According to r²SCAN+rVV10, tetragonal BiSb5Sr8 (I-4, tetragonal) has a DOS(E_F) (with SOC) of 0.50 per eV per atom.
At the HSE06 level, orthorhombic Ni(IO3)2·2H2O (Pbca, orthorhombic) shows a theoretical band gap of 3.82 eV.
At the HSE06 level, monoclinic CdGeHfO5 (C2/c, monoclinic) shows a theoretical minimum direct energy gap of 4.23 eV, a theoretical E_g^SOC of 4.20 eV and a theoretical lowest direct bandgap including spin-orbit interaction of 4.22 eV.
At the r²SCAN+rVV10 level, KNa2Bi (Fm-3m) shows an electron density-of-states effective mass of 0.066 m_e, a 300 K effective density of conduction-band states N_C of 4.2e+17 cm⁻³, a splitting between the lowest and second-lowest conduction bands of 2.34 eV, a hole mass of 0.84 m_e, a density-of-states mass m_d* for holes of 1.6 m_e and an effective valence band density of states (300 K) of 4.9e+19 cm⁻³.
At the r2SCAN level, W3Al (Cmmm) shows a Bader partial charge averaged over W sites of -0.41 e and a Bader partial charge averaged over Al sites of 1.23 e.
At the r²SCAN+U level, RbBa2Ni2F11 (I4/mmm) shows a ⟨μ_spin(Ni)⟩ including induced moments of 1 Bohr magnetons.
At the r2SCAN level, hexagonal BrCu (P63/mmc, hexagonal) shows an effective mass of electrons of 0.20 m_e. When BrCu (phase not stated) is measured, the electron mass is 0.21 m_e (weighted average over directions).
At the r2SCAN level, monoclinic F6Sn2Zn (P21/c, monoclinic) shows an enthalpy of formation of -2.45 eV atom⁻¹.
At the HSE06 level, rhombohedral InMn2O6Ta (R3, rhombohedral) shows a theoretical minimum direct energy gap of 3.78 eV and a theoretical E_g^SOC of 3.70 eV.
According to r2SCAN, orthorhombic CuFe2Ni (Pmmm, orthorhombic) has a shear modulus G of 78.1 GPa, a Young's modulus (Y) of 205 GPa, a Poisson ratio of 0.31, a ρ_calc of 8.49 g cm⁻³, a hydrostatic bulk modulus of 180 GPa and a universal anisotropy index A^U of 2.3.
According to r2SCAN, BaRhSn3 (I4mm) has a volume-normalized absorption cross section of a small nanosphere in water (400–700 nm) of 18 μm²/μm³ and a volume-normalized absorption cross section of a small nanosphere in water (700–1350 nm) of 5.7 μm²/μm³.
At the r2SCAN level, orthorhombic Bi4Pd8Se (Pmm2, orthorhombic) shows a DOS(E_F) of 0.64 per eV per atom.
At the r2SCAN level, monoclinic Co3Er2Si5 (C2/c, monoclinic) shows a Bader partial charge averaged over Er sites of 1.59 e, a Bader partial charge averaged over Co sites of -0.79 e and a Bader partial charge averaged over Si sites of -0.16 e.
At the r2SCAN level, tetragonal Ga2Ni2Sr (I4/mmm, tetragonal) shows a number of 3d electrons per nickel atom in filled states of 8.9, a centroid of the occupied Ni 3d PDOS (E_F = 0) of -1.84 eV, a number of 4s electrons per gallium atom in filled states of 1.4, a centroid of the occupied Ga 4s PDOS (E_F = 0) of -6.48 eV, a number of 4p electrons per gallium atom in filled states of 2.6 and a centroid of the occupied Ga 4p PDOS (E_F = 0) of -2.43 eV.
According to HSE06, hexagonal O12Se2TlV3 (P63, hexagonal) has a theoretical minimum direct energy gap of 4.01 eV, a theoretical E_g^SOC of 3.93 eV and a theoretical lowest direct bandgap including spin-orbit interaction of 4.01 eV.
According to r²SCAN+rVV10, hexagonal AgBi2Rb5 (P63/mmc, hexagonal) has an average Bader volume of Rb of 35.3 Å³, an average Bader volume of Ag of 39.8 Å³ and an average Bader volume of Bi of 70.2 Å³.